r2SCAN with HSE06 band edges predicts that an Ag monovacancy (VAg) in trigonal Ag2GaAlO4 (P-3m1) has a N_unpaired (q = 0) of 1 and a N_unpaired (q = -1) of 0.00.
r2SCAN with HSE06 band edges predicts that Si on Al's site in BaAl2O(BO3)2 (R32) has a N_unpaired (q = +1) of 0.00, a N_unpaired (q = 0) of 1 and a N_unpaired (q = -1) of 0.00.
r2SCAN with HSE06 band edges gives a Zr-on-La substitution (ZrLa) in tetragonal SrLa2S2F4 (I4/mmm) (remark: further charges may be stable) a N_unpaired (q = +1) of 0.00 and a N_unpaired (q = 0) of 1.
r2SCAN with HSE06 band edges predicts that a N-on-O substitution (NO) in barytocalcite BaCa(CO3)2 (Wyckoff 4f, x = 0.35, y = 0.54, z = 0.11) has a N_unpaired (q = +1) of 0.00, a N_unpaired (q = 0) of 1 and a N_unpaired (q = -1) of 0.00.